At the HSE06 level, the Si interstitial in 2H-MoS2 (remark: a lower state may be missing; this method missed its lab check) shows a double donor level (2+/+) below Ec of 0.54 eV and a transition level (+/2-) below Ec of 0.32 eV.
At the r2SCAN level, interstitial oxygen in amorphous gallium zinc oxide (Ga:Zn = 1:2) (site stable as a peroxide ion at charge 0, where one O sits 1.96 Å from Zn and 1.98 Å from Ga and the other 1.89 Å from Ga and 2.08 Å from Zn) (remark: a learned potential made the glass; not checked against measurements, and a related check on crystals missed; a single hole may be bound too weakly; one site in one model; the holes would rather be in the valence band) shows an acceptor level (0/-) below Ec of 1.80 eV and an acceptor level (0/-) above Ev of -0.24 eV.
At the HISS level, oxygen vacancy in amorphous In–Ga–Zn–O (In:Ga:Zn = 2:1:2) (sample-averaged value) (remark: a learned potential made the glass; not checked against measurements) shows a thermodynamic (+2/0) level measured downwards from the conduction band minimum, with the site optimized separately for each charge state of -0.04 eV.
At the r2SCAN level, Cl on O's site in amorphous In-Ga-Zn oxide (In:Ga:Zn = 1:4:1) (at an O site originally bonded to Ga at 1.85 Å, Ga at 1.90 Å, Ga at 2.13 Å, Zn at 2.20 Å) (remark: a learned potential made the glass; not checked against measurements; one site in one model; in a larger cell the conduction band may take its electrons) shows a transition level (+/-) below Ec of -0.40 eV.
At the HSE06 (relaxed in HSE06) level, interstitial oxygen in amorphous gallium zinc oxide (Ga:Zn = 1:1) (at a site where it rests at charge 0 as a peroxide ion, with O bonded to Zn at 1.96 Å, Zn at 2.07 Å, and O bonded to Zn at 2.03 Å, Zn at 2.16 Å, Zn at 2.19 Å, Zn at 2.42 Å) (remark: a learned potential made the glass; not checked against measurements, and a related check on crystals missed; the RPA puts such levels lower in energy; one site in one model; may include the glass's own relaxation) shows a transition level (0/2-) below Ec of 1.60 eV.
According to HSE06, oxygen vacancy in amorphous In–W–Zn–O (In:W:Zn = 3:1:2) (average over 4 sites, each O site surrounded by 2 In + 2 Zn) (remark: a learned potential made the glass; not checked against measurements; the RPA puts such levels lower in energy; single trapped electrons weren't searched, and may be lower in hybrids; some of its traps are shallow in r2SCAN, and may ionise in a larger cell; at some sites another trap is over 1 eV lower) has a transition level (2+/0) below Ec of 0.33 eV and a (+2/0) charge transition level below the conduction band minimum, after any downhill hop in each charge state of 0.24 eV.
At the DD-RSH-CAM level, an In dopant on a Nb site in ferroelectric NbLiO3 (remark: a charge may not be stable) shows a triple acceptor level (2-/3-) below Ec of 0.44 eV.
At the HISS level, interstitial hydrogen in amorphous tin zinc oxide (Sn:Zn = 1:1) (sample-averaged value) (remark: a learned potential made the glass; not checked against measurements) shows a (+1/-1) CTL below the CBM (minimum-energy site for each charge, hydridic H only at -1) of -0.70 eV.
At the HSE06 level, Cl_O in low-density a-InGaZnO4 (5.53 g/cm³) (at the oxygen site with four indium nearest neighbours at 2.14, 2.18, 2.25 and 2.26 Å prior to defect formation) (remark: a learned potential made the glass; not checked against measurements; one site in one model; one of its charges may have a lower form; the ion has left its site, so it's more like an interstitial near a neutral vacancy; in a larger cell the conduction band may take its electrons) shows a transition level (+/-) below Ec of -0.55 eV.
At the r2SCAN level, an extra H atom placed interstitially in amorphous In-Ga-Sn-Zn oxide with In:Ga:Sn:Zn = 2:1:1:2 (mean value over the sites) (remark: a learned potential made the glass; not checked against measurements; the RPA puts such levels lower in energy) shows a depth of the (+1/-1) level below the conduction band edge with only the hydride included in charge state -1 of -1.23 eV.
At the HSE06 (relaxed in HSE06) level, oxygen vacancy in amorphous In–Ga–Zn–O (In:Ga:Zn = 3:1:1) (N = 168 atoms, sample 7) (remark: a learned potential made the glass; not checked against measurements; the RPA puts such levels lower in energy) shows a thermodynamic (+2/0) level measured downwards from the conduction band minimum, with the site optimized separately for each charge state of -0.47 eV.
At the HSE06 level, interstitial hydrogen in amorphous indium magnesium oxide (In:Mg = 5:1) (N = 145 atoms, sample 1) (remark: a learned potential made the glass; not checked against measurements; the RPA puts such levels lower in energy) shows a (+1/-1) CTL below the CBM (minimum-energy site for each charge, hydridic H only at -1) of -1.21 eV and a thermodynamic (+1/-1) level measured downwards from the conduction band minimum, with the site optimized separately for each charge state of -0.97 eV.